Simulation summary

The reaction Zn-O + NH3 → Zn-NH2 + H-O of one molecule with one Zn-O bond in glassy ZnSnO3 (at one 1.92 Å bond picked for a low transition state, with the attacked Zn bonded to 4 O, and the leaving O to 2 Zn and 1 Sn at angles of 123° and 125° to the bond, in the product) was studied in r²SCAN+rVV10 (remark: a learned potential made the glass; other bonds change too; the attacked bond doesn't fully break), where its Zn–O distance (attacked atom to leaving atom) equals 2.04 Å, its interatomic distance from the attacked Zn center to the N of the reacting molecule equals 2.06 Å, its distance between the N of the molecule and the transferred H equals 3.16 Å and its r(leaving O···transferred H) equals 0.97 Å.

The reaction Zn-O + HCl → Zn-Cl + H-O of one molecule with one Zn-O bond in glassy Zn2SiO4 (at one 1.95 Å bond picked as typical, with the attacked Zn bonded to 4 O, and the leaving O to 1 Si and 2 Zn at angles of 109° and 135° to the bond, in the product) was studied in r²SCAN+rVV10 (remark: a learned potential made the glass; other bonds change too; the molecule falls apart with no barrier), where its Zn–O distance (attacked atom to leaving atom) equals 2.92 Å, its interatomic distance from the attacked Zn center to the Cl of the reacting molecule equals 2.35 Å, its distance between the Cl of the molecule and the transferred H equals 2.68 Å and its r(leaving O···transferred H) equals 1.00 Å.

Within r²SCAN+rVV10, the reaction Zn-O + NH3 → Zn-NH2 + H-O of one molecule with one Zn-O bond in glassy InGaZnO4 (at one 1.97 Å bond picked for a low transition state, with the attacked Zn bonded to 5 O, and the leaving O to 2 Zn, 1 Ga and 1 In at angles of 91°, 104° and 148° to the bond, with the molecule beside it, before it reacts) (remark: a learned potential made the glass; other bonds change too) is found to have a Zn–O distance (attacked atom to leaving atom) of 2.03 Å, an interatomic distance from the attacked Zn center to the N of the reacting molecule of 3.18 Å, a distance between the N of the molecule and the transferred H of 1.05 Å and a r(leaving O···transferred H) of 1.76 Å.